First-principles data

When SnPtSe4 in C2/m, no. 12 (evaluated at temperature T = 600 K) is calculated with r²SCAN+rVV10, the κ-weighted median phonon group velocity for transport along the most conductive direction is 2.1 km s⁻¹ and the median heat-carrier lifetime in the most thermally conductive direction is 14 ps. We ran HSE06 on K2LiN3H6 in P42/m, no. 84 and found that its ε_inf is 2.45, its index of refraction is 1.56, its birefringence magnitude is 0.023, its sub-gap reflectivity R is 0.049 and its electronic part of the polarisability (α_el) is 10.6 Å³ per formula unit. We ran r²SCAN on Bi7O5F11 in C2, no. 5 (evaluated at temperature T = 300 K) and found that its cubic anharmonicity of the forces at classical thermal amplitudes as a percentage of the harmonic term is 17, its percent of heat-carrying phonon scattering due to four-phonon processes is 10 and its Wigner coherence term as a percentage of total κ_L is 44. We ran r²SCAN on ThSiO4 in I41/amd (at 300 K) and found that its κ_lat is 15 W/m-K, its k_L (no isotope scattering) is 15 W/m-K, its lattice thermal conductivity of a polycrystal with 100 nm grains is 8.2 W/m-K, its lattice thermal diffusivity is 7.1 mm²/s, its constant-volume heat capacity is 2.16 MJ/(m³ K) and its heat-capacity-weighted anharmonic phonon linewidth as a percentage of frequency is 0.93.